Simulation summary

Task: estimate the DFT-r2SCAN result for ScZr$_4$N$_5$ (space group I4/m).
Answer: resistivity times mean free path along worst axis 10.0 ×10⁻¹⁶ Ω m²

Task: estimate the DFT-r2SCAN result for Sr2IrPt3Si4 (space group P-4m2).
Answer: resistivity times mean free path along worst axis 152 ×10⁻¹⁶ Ω m²

Q: What does DFT-r2SCAN give for Pd$_3$PtBi$_4$ (space group Cm)?
A: The resistivity times mean free path along worst axis is 17.7 ×10⁻¹⁶ Ω m².

Task: estimate the DFT-r2SCAN result for LaAg$_2$Al$_5$ (space group Immm).
Answer: resistivity times mean free path along worst axis 24.3 ×10⁻¹⁶ Ω m²

Task: estimate the DFT-r2SCAN result for CoNiPt (space group Imm2).
Answer: resistivity times mean free path along worst axis 11.9 ×10⁻¹⁶ Ω m² and spin polarisation of current 47 %

Q: What does DFT-r2SCAN give for ordered Hf$_{0.75}$Ti$_{0.25}$Al$_2$ (space group R3m)?
A: The resistivity times mean free path along worst axis is 54.1 ×10⁻¹⁶ Ω m².

Task: estimate the r²SCAN+rVV10 result for TiTe$_3$ (titanium tritelluride) (space group P2$_1$/m).
Answer: resistivity times mean free path along worst axis 299 ×10⁻¹⁶ Ω m²

Q: What does DFT-r2SCAN give for Cu$_5$Zn$_4$Ga (space group P4/mmm)?
A: The resistivity times mean free path along worst axis is 10.1 ×10⁻¹⁶ Ω m².

Task: estimate the DFT-r2SCAN result for ScMg2Zn (space group Cmcm).
Answer: resistivity times mean free path along worst axis 16.5 ×10⁻¹⁶ Ω m²

Q: What does DFT-r2SCAN give for Ba$_2$Ag$_3$In$_2$ (space group Cmcm)?
A: The resistivity times mean free path along worst axis is 28.5 ×10⁻¹⁶ Ω m².

Q: What does DFT-r2SCAN give for Ta3Nb4Zn (space group P4/mmm)?
A: The resistivity times mean free path along worst axis is 15.3 ×10⁻¹⁶ Ω m².

Task: estimate the DFT-r2SCAN result for Ti$_3$SnO (space group Cmcm).
Answer: resistivity times mean free path along worst axis 24.8 ×10⁻¹⁶ Ω m²